First-principles data

HSE06 (partly with r2SCAN force constants) + T-matrix and Boltzmann transport gives substitutional cerium in cubic diamond (C) (neutral charge state) (remark: the same calculation in r2SCAN missed its lab check; from a small supercell, whose images affect the defect strongly) a phononic thermal conductivity at room temperature with 1 × 10¹⁷ defects per cubic centimeter of 2590 W/(m·K), a lattice thermal conductivity (LTC) with 1 × 10^18 defects/cm^3 at room temperature of 2380 W/(m·K), a κph (T = 300 K, n_def = 1 × 10¹⁹ cm⁻³) of 1500 W/(m·K) and a κL at room temperature with 1 × 10²⁰ defects/cm³ of 414 W/(m·K).
HSE06 (partly with r2SCAN force constants) + T-matrix and Boltzmann transport gives a tantalum-on-silicon substitution in 3C-SiC (defects of charge +1, ignoring scattering from mobile carriers) (remark: the same calculation in r2SCAN missed its lab check on dopants that give free carriers; the defect's scattering is probably a little low; from a small supercell, whose images affect the defect strongly) a phononic thermal conductivity at room temperature with 1 × 10¹⁷ defects per cubic centimeter of 533 W/(m·K), a lattice thermal conductivity (LTC) with 1 × 10^18 defects/cm^3 at room temperature of 492 W/(m·K), a κph (T = 300 K, n_def = 1 × 10¹⁹ cm⁻³) of 372 W/(m·K) and a κL at room temperature with 1 × 10²⁰ defects/cm³ of 169 W/(m·K).
PBEsol (partly with r2SCAN force constants) + T-matrix and Boltzmann transport predicts that a boron-on-gallium substitution in rhombohedral Ga1 In1 O4 Zn1 (R3m) (ordered structure, charge state +2, off-center B, free-carrier scattering neglected, directionally averaged) (remark: the same calculation in r2SCAN missed its lab check on dopants that give free carriers; the defect's scattering is probably a little low; the real, disordered material conducts heat much less well) has a phononic thermal conductivity at room temperature with 1 × 10¹⁷ defects per cubic centimeter of 23.2 W/(m·K), a lattice thermal conductivity (LTC) with 1 × 10^18 defects/cm^3 at room temperature of 23.1 W/(m·K), a κph (T = 300 K, n_def = 1 × 10¹⁹ cm⁻³) of 21.7 W/(m·K), a κL at room temperature with 1 × 10²⁰ defects/cm³ of 15.7 W/(m·K) and a phononic thermal conductivity at room temperature with 1 × 10²¹ defects per cubic centimetre of 7.33 W/(m·K).
HSE06 (partly with r2SCAN force constants) + T-matrix and Boltzmann transport predicts that interstitial lithium in β-Ga2O3 (+1 charge state, 1 × 10²⁰ defects per cm³, excluding scattering by free carriers, isotropic average) (remark: the same calculation in r2SCAN missed its lab check on dopants that give free carriers; the defect's scattering is probably a little low) has a lattice thermal conductivity κL at room temperature with the defect modeled as a massless force-constant perturbation of 14.6 W/(m·K).
r2SCAN + T-matrix and Boltzmann transport gives substitutional zinc in Si (q = -2, defect density 1×10²⁰ cm⁻³, without phonon-carrier scattering) (remark: this method missed its lab check on dopants that give free carriers) a lattice thermal conductivity at room temperature with defect scattering from the mass difference only of 112 W/(m·K) and a lattice thermal conductivity κL at room temperature including only the force-constant perturbation of the defect of 119 W/(m·K).
HSE06 (partly with r2SCAN force constants) + T-matrix and Boltzmann transport predicts that a phosphorus-on-nitrogen substitution in Ga1 N1 (neutral defect, directionally averaged) (remark: the same calculation in r2SCAN missed its lab check) has a phononic thermal conductivity at room temperature with 1 × 10¹⁷ defects per cubic centimeter of 238 W/(m·K), a lattice thermal conductivity (LTC) with 1 × 10^18 defects/cm^3 at room temperature of 237 W/(m·K), a κph (T = 300 K, n_def = 1 × 10¹⁹ cm⁻³) of 224 W/(m·K), a κL at room temperature with 1 × 10²⁰ defects/cm³ of 164 W/(m·K) and a phononic thermal conductivity at room temperature with 1 × 10²¹ defects per cubic centimetre of 80.1 W/(m·K).
r2SCAN + T-matrix and Boltzmann transport predicts that an iron-on-aluminum substitution in sapphire (Al2O3) (q = +2, S = 3/2, without phonon–carrier scattering, n_def = 1×10²⁰ cm⁻³) (remark: this method missed its lab check on dopants that give free carriers; the defect's scattering is probably a little low; leaves out scattering by the defect's spin or reorientation) has a phonon thermal conductivity normal to the c-axis at room temperature of 33.2 W/(m·K) and a phonon thermal conductivity parallel to the c-axis at room temperature of 34.6 W/(m·K).
r2SCAN + T-matrix and Boltzmann transport predicts that a vanadium-on-tin substitution in cassiterite (SnO2) (q = +1, defect density 1×10²⁰ cm⁻³, without phonon-carrier scattering) (remark: this method missed its lab check on dopants that give free carriers; the defect's scattering is probably a little low; the change in the bonds probably reaches beyond the atoms calculated) has a phonon thermal conductivity normal to the c-axis at room temperature of 32.1 W/(m·K) and a phonon thermal conductivity parallel to the c-axis at room temperature of 45.2 W/(m·K).
HSE06 (partly with r2SCAN force constants) + T-matrix and Boltzmann transport gives Bi on Al's site in wurtzite AlN (P63mc) (neutral, 1e20 defects/cm³) (remark: the same calculation in r2SCAN missed its lab check) a phonon thermal conductivity normal to the c-axis at room temperature of 93.9 W/(m·K) and a phonon thermal conductivity parallel to the c-axis at room temperature of 97.8 W/(m·K).
HSE06 (partly with r2SCAN force constants) + T-matrix and Boltzmann transport predicts that Cl on O's site in bixbyite In2O3 (Ia-3) (charge +1, no free-carrier scattering) (remark: the same calculation in r2SCAN missed its lab check on dopants that give free carriers; the defect's scattering is probably a little low) has a phononic thermal conductivity at room temperature with 1 × 10¹⁷ defects per cubic centimeter of 12.8 W/(m·K), a lattice thermal conductivity (LTC) with 1 × 10^18 defects/cm^3 at room temperature of 12.7 W/(m·K), a κph (T = 300 K, n_def = 1 × 10¹⁹ cm⁻³) of 12.6 W/(m·K), a κL at room temperature with 1 × 10²⁰ defects/cm³ of 11.6 W/(m·K) and a phononic thermal conductivity at room temperature with 1 × 10²¹ defects per cubic centimetre of 8.09 W/(m·K).
r2SCAN + T-matrix and Boltzmann transport gives a zirconium-on-silicon substitution in zinc-blende GeSi (ordered host, charge-neutral defect with zirconium relaxed off-center, defect density 1E20/cm³) (remark: this method missed its lab check; the real, disordered material conducts heat much less well) a lattice contribution to thermal conductivity at room temperature including boundary scattering with Lb = 20 nm of 6.49 W/(m·K), a lattice contribution to thermal conductivity at room temperature including boundary scattering with Lb = 100 nm of 11.6 W/(m·K) and a lattice contribution to thermal conductivity at room temperature including boundary scattering with Lb = 1000 nm of 19.1 W/(m·K).
HSE06 (partly with r2SCAN force constants) + T-matrix and Boltzmann transport gives F on O's site in wurtzite ZnO (P63mc) (charge +1, no free-carrier scattering, 1e20 defects/cm³) (remark: the same calculation in r2SCAN missed its lab check on dopants that give free carriers; the defect's scattering is probably a little low) a phonon thermal conductivity normal to the c-axis at room temperature of 44.7 W/(m·K) and a phonon thermal conductivity parallel to the c-axis at room temperature of 44.8 W/(m·K).
HSE06 (partly with r2SCAN force constants) + T-matrix and Boltzmann transport gives W on In's site in zinc-blende InP (F-43m) (charge +1, 2 unpaired electrons, no free-carrier scattering, 1e20 defects/cm³) (remark: the same calculation in r2SCAN missed its lab check on dopants that give free carriers; leaves out scattering by the defect's spin or reorientation) a lattice thermal conductivity at room temperature with defect scattering from the mass difference only of 37.3 W/(m·K).